[r2SCAN] Ag6Au3Cd2 (P-1), (210) surface: work function Φ = 4.5 eV
[PBEsol] Ti2VMo2 (R-3m), (10-14) surface: work function Φ = 3.6 eV
[vdW-DF3-opt2] Nb5Se2 (I4/mmm), (001) surface: work function Φ = 4.3 eV
[r2SCAN+rVV10] CdPt₂Sb (210) surface (No. 57): work function Φ = 4.6 eV
[r2SCAN] Zr₄ScN₅ (105) surface (No. 71): work function Φ = 2.1 eV
[r2SCAN+rVV10] Zn₂Au₂Ba (112) surface (No. 129): work function Φ = 3.2 eV
[r2SCAN] Heusler Zn₂AuCu (110) surface (No. 225): work function Φ = 4.8 eV
[r2SCAN+rVV10] WThGe₂ (103) surface (No. 62): work function Φ = 4.0 eV
[r2SCAN+rVV10] Ti₃Hf₂N₄ (10-12) surface (No. 164): work function Φ = 3.0 eV
[r2SCAN] GaCuPd₃ (100) surface (No. 63): work function Φ = 4.8 eV
[r2SCAN] Fe5Al3B2 (P4/mbm), (110) surface: work function Φ = 4.0 eV
[r2SCAN] GaFeCo₂ (210) surface (No. 225): work function Φ = 4.3 eV